interstitial Na near the interface of amorphous HfO2 on amorphous In3GaZn2O8, 0.5 Å into the amorphous In3GaZn2O8 from interface 2, bonded to 5 O + 1 Zn at charge +1 / TASK (remark: one site in one model; shallow levels aren't counted; includes a wider rearrangement of the stack) / thermodynamically stable charge state for all Fermi levels in the gap of amorphous In3GaZn2O8: 1 e
NH2/NH-terminated amorphous Si3N4 (4.3 NH2/nm², 4.3 NH/nm²), loss peak (mostly the scissor of NH2 bonded to Si; the lower in wavenumber of 2 such) in the infrared difference spectrum (after less before, reacting groups only, field normal to the surface, 20 cm-1 line width) of the step N-H* + SiMe3(NMe2) → N-SiMe3* + HNMe2, 1.2 nm² cell / r2SCAN+rVV10 (remark: such values missed their lab check in r2SCAN+rVV10; one small patch, and a learned potential made the glass; the product may have lower forms) / harmonic vibrational wavenumber ν̃: 1541 cm-1
thermal ALD of TiSi2 on Si/Ti-terminated C54-TiSi2(131) (axes a < b < c) from TiBr4, then SiCl4, then H2, doses: 10 Pa for 2 s then 100 Pa for 10 s then 100 Pa for 10 s, with 5 s purges / a mean-field microkinetic model on RPBE//rev-vdW-DF2 (worse than guessing on published processes) (remark: this model missed its lab check; some by-products' volatility is assumed; no growth of TiSi2; that may be false, as this functional puts deposition too far uphill) / net number of Si atoms deposited per unit area per cycle at 100 °C: 0.00 atoms/nm² / net number of Ti atoms deposited per unit area per cycle at 100 °C: 0.00 atoms/nm² / net number of Si atoms deposited per unit area per cycle at 200 °C: 0.00 atoms/nm² / net number of Ti atoms deposited per unit area per cycle at 200 °C: 0.00 atoms/nm² / net number of Si atoms deposited per unit area per cycle at 300 °C: -0.19 atoms/nm² / net number of Ti atoms deposited per unit area per cycle at 300 °C: -0.096 atoms/nm²
reaction Hf(N(CH3)2)2* + H* → Hf(N(CH3)2)* + HN(CH3)2* on Hf/N-terminated HfN(100) / RPBE//rev-vdW-DF2 (remark: the saddle is only one stage's, and another may be higher; a much lower path may exist; DFT didn't follow the whole path) / E_TS − E_IS, with the reactants adsorbed separately as the initial state: 2.49 eV
reaction Pt(MeCp)(CH3)3(g) + 9 HCOOH(g) → Pt(s) + 18 CO(g) + 17 H2(g) / r2SCAN+rVV10//rev-vdW-DF2 (remark: this method missed its lab check, putting depositions too far uphill) / electronic contribution to the reaction energy: 24.20 eV / thermodynamic driving force as ΔG of reaction at 200 °C, each gas at 1 bar: 3.87 eV / thermodynamic driving force as ΔG of reaction at 300 °C, each gas at 1 bar: 0.52 eV / thermodynamic driving force as ΔG of reaction at 400 °C, each gas at 1 bar: -2.87 eV
amorphous Ga-Zn-O with Ga:Zn = 1:1, Ga atom (bonded to 4 O; 3.54 Å from the defect) at interstitial H (charge +1; as a hydroxyl; nearest metals Ga at 2.4 Å, Zn at 2.6 Å, Ga at 2.7 Å, Zn at 2.9 Å and Ga at 3.1 Å) / LAK on r2SCAN geometries (remark: such values missed their lab check; a learned potential made the glass) / ⁷¹Ga NMR quadrupolar coupling parameter C_Q: 23.7 MHz
hydrogen transfer from CH3CCHCCH* to the Sc/Si-terminated ScSi(010) surface (c < a < b axis convention) to give CH2CCHCCH* and H* / rev-vdW-DF2 / d(C–H) at the transition state for the bond being cleaved: 1.75 Å / modulus of the imaginary harmonic frequency of the transition structure on a rigid slab: 872 cm-1 / net Bader charge of the adsorbate at the transition state: -3.06 e / ZPE correction to E_a,fwd: -0.16 eV
alpha-Al2O3 in R-3c, complex formed by magnesium replacing aluminum and yttrium replacing aluminum (Mg(Al)–Y(Al)), charge 0, spin 1/2, about C1 symmetry, nucleus: Mg with 6 O at 1.90 to 2.30 Å, part of the defect, 2.3 Å from the atom with the most spin / PBEsol on HSE06 geometries (remark: the isotropic part lacks core polarization) / isotropic hyperfine constant a(²⁵Mg): 1.69 MHz / anisotropic ²⁵Mg hyperfine coupling constant b (A∥ = a + 2b): -0.18 MHz
the reaction AlH3(N(CH3)3)* → AlH3* + N(CH3)3* on Al-terminated Al3Ti(110) precovered with 15.0 F per nm², 1.4 nm² cell / harmonic transition-state theory on RPBE//rev-vdW-DF2 (remark: the surface itself rearranges; counts from the reactant's rearranged layer; may include a further rebuilding of the surface; may be too fast, as any rise to the separated fragments isn't counted) / log10(s_r) at 300 °C, with s_r the reactive sticking coefficient without blocking by the layer: -17.1
galena (PbS), interstitial silicon atom (Si(i)) / HSE06 (remark: a further charge may be stable; a lower state may be missing; this method missed its lab check) / highest stable charge q: 4 e / minimum stable charge q_min: 0.00 e
hexagonal GaN, interstitial platinum atom (Pt(i)), charge +3, spin 1/2, about C1 symmetry, nucleus: N with 4 Ga at 1.98 to 2.03 Å and 1 Pt at 2.37 Å, 2.37 Å from the atom with the most spin / DD-PBE0 on HSE06 geometries (remark: this charge is never the stable one) / isotropic hyperfine parameter A_iso of ¹⁴N: 39.1 MHz / ¹⁴N anisotropic hyperfine constant b (A∥ = a + 2b): 7.84 MHz / C_Q(¹⁴N): 1.11 MHz / atomic spin population (Voronoi partitioning): 0.158 electrons
amorphous indium gallium zinc oxide with an atomic ratio of In:Ga:Zn = 1:1:2, O atom (of a hydroxyl; neighbours Zn at 2.10 Å (which has 4 O), In at 2.18 Å (6 O), In at 2.35 Å (5 O); H at 0.996 Å; 1.0 Å from the defect) at interstitial H (charge +1; as a hydroxyl; nearest metals Zn at 2.2 Å, Zn at 2.5 Å, In at 2.6 Å, In at 2.8 Å and In at 2.8 Å), 1 eV broadening, energy scale calibrated to ZnO's measured peak / LAK with a full core hole on r2SCAN geometries (remark: not checked against measurements; a learned potential made the glass) / O K-edge absorption cross section at the 1st of 3 peaks: 1.04 Mb / peak absorption cross section at the oxygen K edge (2nd peak out of 3): 1.24 Mb / O K-edge XANES intensity at the top of peak 3 of 3 (as a cross section): 0.29 Mb
an N dangling bond (backed by two Si) with added H near the interface of Si3N4 on the polar faces of Al0.25Ga0.75N, 4.6 Å into the amorphous Si3N4 from interface 2, the N face, (000-1), of Al0.25Ga0.75N against Si3N4 / HSE06 (remark: one site in one model; a lower structure may be missing; not checked against measurements) / binding energy of H relative to an interstitial H 5.7 Å into the amorphous Si3N4, E_F at the Al0.25Ga0.75N midgap (positive = bound): 1.75 eV
Si(100)-(2×1), with one H on each dimer atom, etch step (*Si)SiI3 → *SiI + SiI2(g) (SiI2 leaving; once the site has reacted with 2 HI), 1.18 nm² cell / r2SCAN+rVV10 (remark: its k-points omit Γ, so the gap may be too wide; may include the relief of strain in an etched pit) / vacuum-aligned highest occupied level of the product slab, free of gaseous products: -5.41 eV / position of the slab's lowest empty electronic level after the step and loss of any gaseous product (vacuum level set to zero): -3.57 eV
TiSi in Pnma, migration of the iridium interstitial, axes b < c < a / r²SCAN / Bader charge on Ir in the most stable configuration: -2.07 e / magnetic moment of Ir in the lowest-energy state: 0 μ_B / relaxation volume in the lowest-energy state: 25.3 Å^3 / shortest Ir–Si interatomic distance in the most stable configuration: 2.32 Å / shortest Ir–Ti interatomic distance in the most stable configuration: 2.36 Å
amorphous indium gallium zinc oxide with an atomic ratio of In:Ga:Zn = 1:3:6, In atom (bonded to 5 O at 2.10 to 2.29 Å), defect-free, quenched sample 7 / LAK on r2SCAN geometries (remark: such values missed their lab check, which had only other elements; a learned potential made the glass) / ¹¹⁵In quadrupolar coupling constant C_Q: 154 MHz
gaseous Ti(SMe)4, name: tetrakis(methanethiolato)titanium / binary-encounter-Bethe (BEB) theory on G0W0 levels//ωB97X-D3(BJ) (remark: not checked against measurements) / Maxwellian electron-impact ionization rate coefficient at T_e = 2 eV: 1.5e-15 m³/s / Maxwellian electron-impact ionization rate coefficient at T_e = 3 eV: 1.1e-14 m³/s / Maxwellian electron-impact ionization rate coefficient at T_e = 5 eV: 5.9e-14 m³/s / Maxwellian electron-impact ionization rate coefficient at T_e = 10 eV: 2.7e-13 m³/s
H-covered AlN(000-1), reaction AlCH3(g) → AlCH3* (adsorption of a growth species), H on three top atoms in four, 1.00 nm² cell / HSE06-D3(BJ)//r2SCAN+rVV10 (remark: not checked against measurements; includes a rearrangement of the surface) / ΔE_ad, negative if the adsorbate is bound: -1.76 eV
intermediate in the aqueous cleavage of the Si-H bond of SiH(SiH3)F-H (a cluster model of silicon) by HF, 3 further explicit waters, etchant at 1 mol/L, associative path; at this point: adduct / ωB97M-V/SMD//B3LYP-D4 / Si-H Wiberg bond order (bond to the leaving group): 0.91 / IAO net charge q(Si) of the central atom: 0.95 e / IAO-derived partial atomic charge on the H being displaced: -0.19 e
InGaZnO4 (amorphous, surface OH: 6.9 nm⁻²), band of the bend of OH bonded to Ga and W (the highest in wavenumber of 3 such; 2 modes per cell) at the reacting site after the step O-WF5* + H2O → O-WF4(OH)* + HF (earlier: WF6 binds at O-H and loses F as HF), 1.2 nm² cell / GGA-PBEsol (remark: such values missed their lab check in r2SCAN+rVV10; one small patch, and a learned potential made the glass; the product may have lower forms) / intensity-weighted mean harmonic frequency: 894 cm-1
pristine (0001) surface of hexagonal La2O3, ordered monolayer of the sulfonic acid C12H26O3S (R-SO3H → RSO3* + H*, R = dodecyl, H* on a surface anion), 2.99 molecules per nm², 2 per cell / rev-vdW-DF2 (remark: not checked against measurements; includes a rearrangement of the surface) / reaction energy per molecule relative to the uncoated surface and gas-phase molecules (negative = favorable): -3.46 eV / area-normalized reaction energy with respect to the uncoated substrate and the vapor (negative values favorable): -10.4 eV/nm²
Mo3Al in Pm-3n, C at a vacancy trap on the Al sublattice / r²SCAN (remark: not checked against measurements) / log₁₀ c_v for 50% C trapping at 100 °C (c_v in vacancies per host atom): -27.6 / log₁₀ c_v for 50% C trapping at 400 °C (c_v in vacancies per host atom): -15.8 / log₁₀ c_v for 50% C trapping at 800 °C (c_v in vacancies per host atom): -10.3
IrO2 in P4_2/mnm, sodium diffusion by exchange with a vacancy, on Ir's site, paired with a vacancy of Ir, rich limits set by the pure elements or spontaneous vacancies, ignoring other compounds / RPBE on r2SCAN geometries (remark: the same calculation in r2SCAN missed its lab check; a structure wasn't relaxed in its final electronic state; a saddle isn't fully relaxed; diffusion in real samples may be far faster) / activation energy for diffusion including vacancy formation in the iridium-rich limit: 5.70 eV / activation energy for diffusion including vacancy formation in the oxygen-rich limit: 3.88 eV
CdTe in F-43m, in tension along [211], other stresses relaxed / r²SCAN / lateral strain ε_lat parallel to [01-1] at 15% axial extension: -4.7 % / lateral strain ε_lat parallel to [01-1] at 17.5% axial extension: -5.0 % / lateral strain ε_lat parallel to [01-1] at 19% axial extension: -5.0 % / lateral strain ε_lat parallel to [01-1] at 20% axial extension: -4.9 % / lateral strain ε_lat parallel to [01-1] at 21.2% axial extension: -4.8 % / lateral strain ε_lat parallel to [01-1] at 22.5% axial extension: -4.3 %